Relaxed structures from a DFT study of Si on P's site at the In core of the perfect 60° dislocation in InP (F-43m)

They can include metastable forms and reference structures, such as a clean host or a free molecule. Learned potentials proposed many of the starting structures, and made any amorphous part.

The defect in the dipole's cell (In288P287Si, net moment 1 μB), relaxed in r2SCAN:
576
Lattice="19.6787 -20.5315 -0.9592 23.5939 20.5315 0.4259 0 0 16.707" pbc="T T T"
P 23.948 -3.836 -0.063
In 19.06 -2.969 -0.068
In 26.358 -2.976 -0.061
P 16.717 -3.872 0.042
P 21.719 -7.248 0.126
P 29.088 -7.198 0.133
In 24.125 -6.399 0.09
P 31.562 -3.589 0.07
P 21.503 -17.533 0.215
In 23.965 -16.657 0.207
P 24.133 -14.09 0.227
In 26.581 -13.26 0.23
P 26.64 -10.673 0.192
In 21.781 -9.809 0.204
In 29.077 -9.811 0.213
In 16.912 -6.408 0.211
In 31.514 -6.24 0.183
P 11.417 -0.621 0.239
In 16.803 -16.671 0.283
P 16.949 -14.117 0.349
In 19.346 -13.233 0.271
P 19.382 -10.677 0.267
In 14.627 -9.828 0.409
P 14.554 -7.301 0.417
In 34.168 -2.913 0.382
P 12.246 -10.685 0.55
In 12.058 -3.073 0.462
P 42.103 -0.461 0.574
In 9.822 -6.604 0.65
In 37.461 0.44 0.656
P 7.407 -7.32 0.775
P 9.798 -4.117 0.809
P 34.935 -0.406 0.759
P 37.991 2.965 0.788
In 5.344 -2.927 0.938
In 35.861 7.335 0.914
In 33.429 4.128 1.039
P 33.439 6.623 1.03
P 6.026 -0.443 1.144
In 1.291 0.467 1.105
P 31.108 3.183 1.14
In 31.014 10.697 1.115
In 8.562 0.388 1.167
P 9.21 2.899 1.196
In 28.675 7.343 1.168
P 28.623 9.87 1.212
In 11.796 3.602 1.278
P 11.774 6.247 1.255
P 26.325 6.416 1.303
In 14.19 7.199 1.319
P 14.209 9.814 1.256
P 21.486 9.81 1.343
In 16.644 10.662 1.325
In 23.883 10.689 1.31
P 16.721 13.246 1.326
In 26.337 14.155 1.305
P 16.865 2.953 1.44
In 26.472 3.869 1.351
P 19.121 6.385 1.38
In 21.524 7.247 1.369
P 23.945 13.247 1.351
In 19.164 14.092 1.367
P 19.381 16.66 1.428
P 26.532 16.704 1.401
In 21.841 17.546 1.441
P 14.927 -0.552 1.466
P 24.128 2.957 1.462
In 19.274 3.82 1.467
In 17.271 0.403 1.626
P 22.201 -0.456 1.706
P 29.355 -0.424 1.712
In 24.577 0.424 1.672
P 20.291 -3.843 2.041
In 22.674 -2.984 1.998
P 27.689 -3.804 2.063
In 15.503 -2.999 2.111
In 30.132 -2.903 2.108
In 31.412 0.879 2.143
P 25.377 -7.243 2.19
In 20.494 -6.393 2.207
In 27.8 -6.382 2.205
In 20.353 -16.655 2.312
In 22.941 -13.229 2.317
P 22.992 -10.663 2.293
P 30.277 -10.73 2.315
In 25.415 -9.817 2.273
P 18.114 -7.267 2.299
P 32.728 -7.172 2.297
P 17.931 -17.566 2.36
P 20.523 -14.097 2.353
In 15.811 -13.219 2.449
In 18.194 -9.812 2.36
In 35.197 -6.393 2.446
P 15.81 -10.683 2.484
In 13.362 -6.464 2.519
P 13.221 -3.945 2.529
P 35.376 -3.807 2.486
In 37.895 -3.004 2.569
In 11.048 -9.888 2.655
P 11.014 -7.383 2.722
P 38.565 -0.496 2.712
In 41.016 0.436 2.684
In 6.277 -6.429 2.879
In 8.766 -3.166 2.926
In 34.04 0.717 2.908
In 36.966 3.941 2.897
P 6.363 -3.896 3.008
P 37.017 6.466 2.981
P 34.574 3.188 3.055
In 32.249 7.409 3.135
P 2.427 -0.425 3.189
In 4.901 0.467 3.226
In 29.91 4.072 3.212
P 32.215 9.916 3.194
P 9.517 -0.724 3.289
P 5.471 2.995 3.252
In 7.985 3.797 3.279
P 8.102 6.381 3.282
P 29.864 6.577 3.266
In 10.569 7.181 3.33
In 13.005 10.735 3.327
In 27.444 10.728 3.31
In 13.559 0.258 3.43
P 13.142 2.84 3.389
P 15.457 6.363 3.424
In 25.121 7.277 3.394
P 17.864 9.802 3.418
P 25.068 9.829 3.393
In 20.282 10.663 3.433
P 27.475 13.267 3.379
In 22.774 14.111 3.447
P 27.651 3.007 3.458
In 15.562 3.776 3.499
In 22.909 3.837 3.538
P 22.743 6.393 3.459
In 17.88 7.225 3.461
P 20.357 13.232 3.453
P 22.994 16.671 3.522
In 25.416 17.591 3.501
P 20.529 2.965 3.574
In 28.08 0.491 3.748
P 18.558 -0.455 3.754
P 25.766 -0.477 3.821
In 20.935 0.423 3.758
P 23.94 -3.848 4.111
In 19.057 -2.971 4.108
In 26.352 -2.994 4.114
P 16.715 -3.874 4.218
P 21.715 -7.253 4.302
P 29.091 -7.196 4.311
In 24.121 -6.408 4.266
P 31.579 -3.58 4.261
P 21.513 -17.531 4.393
In 23.972 -16.656 4.385
P 24.137 -14.089 4.404
In 26.584 -13.258 4.407
In 19.348 -13.234 4.447
P 19.381 -10.679 4.443
P 26.643 -10.672 4.368
In 21.78 -9.813 4.38
In 29.079 -9.809 4.391
In 16.91 -6.411 4.387
In 31.519 -6.238 4.364
P 11.415 -0.618 4.417
In 16.815 -16.672 4.462
P 16.952 -14.119 4.525
In 14.625 -9.833 4.583
P 14.552 -7.305 4.593
In 12.058 -3.07 4.639
In 34.198 -2.91 4.58
P 12.245 -10.696 4.723
In 9.822 -6.599 4.828
P 42.138 -0.469 4.763
In 37.493 0.441 4.811
P 35.04 -0.441 4.876
P 7.404 -7.308 4.952
P 9.798 -4.113 4.986
P 38.011 2.962 4.966
In 5.34 -2.926 5.116
In 35.857 7.321 5.083
In 33.441 4.09 5.155
P 33.439 6.594 5.197
P 6.017 -0.439 5.325
In 8.555 0.389 5.345
In 1.314 0.468 5.287
P 31.087 3.205 5.283
In 31.007 10.712 5.295
P 9.207 2.9 5.373
P 11.774 6.249 5.431
In 28.65 7.372 5.363
P 14.209 9.816 5.43
P 28.613 9.894 5.394
In 11.795 3.602 5.455
In 26.451 3.875 5.541
P 26.312 6.421 5.484
In 14.191 7.2 5.495
In 21.528 7.248 5.548
P 21.487 9.812 5.523
In 16.645 10.663 5.498
In 23.885 10.691 5.49
P 16.722 13.249 5.496
P 23.943 13.251 5.531
In 19.167 14.087 5.547
In 26.337 14.154 5.482
P 14.931 -0.551 5.642
P 16.87 2.953 5.618
P 24.111 2.957 5.645
In 19.279 3.819 5.649
P 19.125 6.384 5.559
P 19.389 16.653 5.616
P 26.527 16.705 5.581
In 21.848 17.543 5.622
In 17.277 0.403 5.803
P 22.163 -0.467 5.889
P 29.33 -0.426 5.872
In 24.524 0.424 5.872
P 20.285 -3.849 6.216
P 27.681 -3.809 6.24
In 22.667 -2.991 6.173
In 31.428 0.856 6.175
In 15.504 -2.999 6.288
In 30.12 -2.901 6.281
In 25.414 -9.82 6.45
P 25.375 -7.247 6.367
In 20.489 -6.398 6.383
In 27.797 -6.387 6.382
P 17.943 -17.566 6.537
In 20.36 -16.655 6.49
P 20.525 -14.097 6.529
In 22.942 -13.23 6.494
P 22.991 -10.665 6.469
P 30.276 -10.734 6.493
In 18.191 -9.816 6.535
P 18.11 -7.271 6.475
P 32.728 -7.179 6.475
In 15.806 -13.225 6.622
In 35.199 -6.409 6.625
P 15.808 -10.688 6.659
In 13.362 -6.464 6.694
P 13.221 -3.945 6.704
P 35.385 -3.831 6.674
In 11.048 -9.889 6.826
In 37.897 -3.002 6.753
P 11.014 -7.384 6.896
P 38.597 -0.5 6.876
In 41.034 0.436 6.86
In 34.053 0.675 6.964
In 6.277 -6.426 7.06
In 8.766 -3.164 7.103
In 36.946 3.929 7.061
P 6.363 -3.893 7.185
P 34.557 3.16 7.201
P 37.013 6.456 7.151
In 32.245 7.409 7.29
P 2.415 -0.423 7.388
In 4.893 0.466 7.413
P 5.467 2.994 7.434
In 29.905 4.072 7.377
P 29.86 6.579 7.435
P 32.214 9.918 7.363
P 9.518 -0.723 7.465
In 7.982 3.795 7.458
P 8.101 6.379 7.46
In 10.568 7.178 7.507
In 13.004 10.73 7.504
In 27.441 10.734 7.5
In 13.562 0.258 7.606
P 13.142 2.84 7.565
P 27.648 3.001 7.63
P 15.457 6.363 7.599
P 22.743 6.392 7.642
In 17.88 7.229 7.637
In 25.122 7.275 7.584
P 17.862 9.807 7.595
P 25.068 9.827 7.574
In 20.281 10.667 7.613
P 20.353 13.236 7.639
P 27.475 13.271 7.56
In 22.771 14.115 7.629
In 15.562 3.776 7.675
In 22.916 3.836 7.732
P 22.987 16.675 7.712
In 25.411 17.592 7.683
P 20.534 2.965 7.759
P 18.556 -0.455 7.938
In 28.067 0.481 7.917
P 25.749 -0.48 7.994
In 20.932 0.422 7.952
P 23.931 -3.853 8.287
In 19.058 -2.972 8.286
In 26.34 -2.996 8.29
In 24.116 -6.412 8.442
P 16.715 -3.874 8.395
P 31.567 -3.594 8.429
P 26.639 -10.677 8.546
P 21.71 -7.256 8.478
P 29.085 -7.204 8.487
In 31.512 -6.248 8.54
P 21.502 -17.534 8.579
In 16.814 -16.67 8.631
In 23.964 -16.659 8.566
P 24.132 -14.092 8.583
In 26.58 -13.263 8.585
In 19.347 -13.235 8.622
P 19.379 -10.68 8.619
In 21.778 -9.815 8.556
In 29.076 -9.817 8.569
In 16.911 -6.41 8.564
P 11.417 -0.618 8.592
P 16.952 -14.117 8.699
In 14.626 -9.831 8.758
P 14.553 -7.303 8.768
In 12.059 -3.071 8.815
In 34.184 -2.946 8.761
P 12.247 -10.69 8.896
P 35.079 -0.48 8.932
In 9.823 -6.601 9.003
P 42.086 -0.455 8.981
In 37.522 0.437 8.964
P 7.406 -7.312 9.128
P 38.012 2.963 9.129
P 9.799 -4.114 9.162
In 35.859 7.328 9.248
In 5.343 -2.927 9.294
In 33.422 4.119 9.271
P 33.437 6.618 9.357
P 6.023 -0.442 9.503
In 8.559 0.388 9.522
In 1.28 0.467 9.483
P 31.073 3.244 9.452
In 28.664 7.358 9.549
In 31.011 10.706 9.47
P 9.208 2.899 9.55
In 11.796 3.6 9.631
P 11.774 6.246 9.608
P 14.209 9.811 9.605
P 28.619 9.883 9.574
In 26.491 3.862 9.739
P 19.122 6.386 9.736
P 26.323 6.411 9.667
In 14.191 7.197 9.671
In 21.526 7.247 9.727
P 21.486 9.811 9.699
In 16.643 10.664 9.678
In 23.884 10.691 9.668
P 16.717 13.249 9.684
P 23.945 13.249 9.707
In 19.158 14.098 9.732
In 26.338 14.153 9.663
P 14.929 -0.551 9.82
P 16.867 2.954 9.796
P 24.139 2.959 9.833
In 19.276 3.82 9.827
P 19.368 16.667 9.816
P 26.531 16.703 9.758
In 21.83 17.551 9.809
P 29.308 -0.447 10.018
In 17.273 0.404 9.983
P 22.188 -0.459 10.078
In 24.558 0.426 10.071
In 31.431 0.835 10.152
P 20.288 -3.845 10.394
P 27.664 -3.821 10.412
In 22.671 -2.987 10.352
In 30.099 -2.917 10.44
P 25.366 -7.254 10.542
In 15.505 -2.998 10.465
P 22.985 -10.67 10.646
In 25.408 -9.827 10.626
P 32.722 -7.191 10.649
In 20.492 -6.395 10.561
In 27.787 -6.397 10.556
P 17.911 -17.569 10.723
In 20.338 -16.66 10.671
P 20.515 -14.101 10.707
In 22.934 -13.235 10.671
P 30.273 -10.739 10.67
In 18.194 -9.812 10.712
P 18.113 -7.267 10.653
In 15.811 -13.217 10.796
P 15.81 -10.681 10.834
In 35.187 -6.397 10.809
In 13.364 -6.464 10.871
P 13.222 -3.945 10.881
P 35.336 -3.819 10.89
In 37.847 -2.986 10.945
In 34.122 0.741 10.932
In 11.052 -9.888 11.001
P 11.016 -7.382 11.073
P 38.446 -0.46 11.138
In 40.936 0.439 11.077
In 6.279 -6.431 11.237
In 36.959 3.948 11.22
In 8.768 -3.167 11.279
P 34.558 3.21 11.319
P 37.017 6.471 11.319
P 6.365 -3.898 11.362
In 32.253 7.409 11.466
P 32.219 9.917 11.541
P 9.519 -0.726 11.642
P 2.422 -0.427 11.559
In 4.896 0.465 11.587
P 5.468 2.992 11.611
In 7.982 3.793 11.634
In 29.973 4.059 11.599
P 8.099 6.376 11.638
P 29.875 6.569 11.626
P 13.141 2.839 11.742
In 10.567 7.174 11.684
P 25.07 9.827 11.749
In 13.002 10.722 11.678
In 27.446 10.726 11.678
P 27.478 13.265 11.737
In 13.56 0.257 11.783
P 27.708 2.979 11.821
P 15.455 6.363 11.777
P 22.746 6.392 11.818
In 17.878 7.227 11.814
In 25.125 7.276 11.756
P 17.861 9.804 11.772
In 20.28 10.664 11.788
P 20.355 13.232 11.811
In 22.772 14.112 11.803
P 20.534 2.967 11.934
In 15.56 3.776 11.852
In 22.917 3.836 11.905
P 22.991 16.67 11.882
In 25.414 17.589 11.858
P 18.559 -0.452 12.115
In 20.936 0.424 12.13
In 28.163 0.448 12.142
P 25.813 -0.467 12.193
P 23.939 -3.847 12.465
In 19.06 -2.969 12.463
In 26.35 -2.992 12.472
In 24.12 -6.407 12.62
P 16.717 -3.871 12.572
P 31.503 -3.663 12.593
In 23.961 -16.661 12.74
P 26.63 -10.684 12.723
In 21.779 -9.813 12.733
In 29.065 -9.83 12.746
P 21.714 -7.253 12.656
P 29.063 -7.225 12.664
In 16.914 -6.407 12.741
In 31.486 -6.287 12.711
P 21.499 -17.536 12.751
In 16.789 -16.665 12.817
P 24.127 -14.095 12.759
In 26.575 -13.268 12.762
In 19.342 -13.234 12.801
P 19.378 -10.678 12.797
P 11.417 -0.62 12.77
P 16.943 -14.112 12.879
In 14.631 -9.826 12.935
P 14.555 -7.299 12.946
In 12.059 -3.073 12.992
In 34.048 -2.926 12.951
P 12.251 -10.683 13.074
P 42.097 -0.466 13.131
In 9.824 -6.603 13.181
Si 34.536 -0.373 13.201
In 37.252 0.508 13.203
In 31.755 0.684 13.221
P 7.408 -7.318 13.307
P 9.8 -4.117 13.339
P 37.967 2.988 13.323
In 33.47 4.128 13.432
In 35.875 7.337 13.425
In 5.345 -2.929 13.469
P 33.456 6.622 13.535
In 1.285 0.466 13.646
P 31.177 3.153 13.644
In 31.015 10.7 13.649
P 6.025 -0.444 13.677
In 8.56 0.387 13.698
P 9.208 2.898 13.727
In 28.673 7.352 13.731
In 11.795 3.6 13.808
P 11.773 6.246 13.785
P 26.326 6.414 13.838
In 14.189 7.198 13.849
P 14.207 9.813 13.785
P 28.623 9.877 13.755
In 23.884 10.689 13.843
In 26.338 14.152 13.837
In 26.487 3.866 13.878
P 19.121 6.386 13.911
In 21.525 7.248 13.9
P 21.486 9.811 13.874
In 16.641 10.664 13.854
P 16.717 13.248 13.857
P 23.946 13.247 13.882
In 19.16 14.092 13.901
P 26.533 16.701 13.933
P 14.928 -0.552 13.997
P 16.866 2.954 13.972
P 24.139 2.957 14.001
In 19.275 3.82 14.001
P 19.375 16.657 13.97
In 21.834 17.541 13.977
P 29.606 -0.363 14.22
In 17.272 0.404 14.159
In 24.57 0.424 14.246
P 22.197 -0.457 14.251
In 22.675 -2.985 14.53
P 20.292 -3.842 14.572
P 27.683 -3.798 14.596
In 15.504 -2.999 14.642
In 30.116 -2.884 14.615
P 25.375 -7.242 14.721
In 20.495 -6.392 14.738
In 27.798 -6.379 14.736
In 20.34 -16.658 14.843
In 22.935 -13.231 14.848
P 22.989 -10.665 14.823
P 30.274 -10.737 14.847
In 25.412 -9.818 14.804
P 18.115 -7.264 14.83
P 32.723 -7.184 14.828
P 17.914 -17.57 14.889
P 20.516 -14.099 14.883
In 18.196 -9.809 14.891
In 15.816 -13.209 14.981
P 15.812 -10.674 15.015
In 13.361 -6.466 15.049
In 35.194 -6.4 14.984
P 35.357 -3.822 15.012
P 13.221 -3.947 15.058
In 37.867 -2.994 15.096
In 11.049 -9.895 15.181
P 38.47 -0.466 15.217
In 40.949 0.437 15.209
P 11.014 -7.388 15.251
In 6.279 -6.432 15.412
In 34.344 0.852 15.417
In 36.963 3.977 15.432
P 6.365 -3.898 15.539
In 8.768 -3.167 15.456
P 37.016 6.494 15.513
P 34.524 3.316 15.583
In 32.253 7.385 15.648
P 2.424 -0.427 15.725
In 29.975 3.976 15.735
P 32.219 9.897 15.718
P 9.519 -0.726 15.818
In 4.899 0.465 15.759
P 5.468 2.993 15.785
In 7.983 3.794 15.811
P 8.1 6.377 15.814
P 29.888 6.505 15.786
In 27.444 10.73 15.85
P 13.141 2.839 15.919
In 10.568 7.176 15.862
In 25.123 7.274 15.927
P 17.861 9.804 15.948
P 25.07 9.826 15.924
In 13.002 10.728 15.859
P 27.477 13.267 15.913
In 13.559 0.257 15.96
P 27.68 3.002 15.977
In 15.559 3.777 16.028
P 15.455 6.363 15.954
P 22.743 6.393 15.991
In 17.877 7.228 15.99
In 20.28 10.663 15.963
P 20.356 13.23 15.985
In 22.773 14.11 15.978
In 25.415 17.589 16.031
P 20.533 2.966 16.106
In 22.915 3.838 16.07
P 22.993 16.668 16.054
In 28.236 0.508 16.226
P 18.558 -0.453 16.289
P 25.877 -0.446 16.338
In 20.934 0.424 16.299
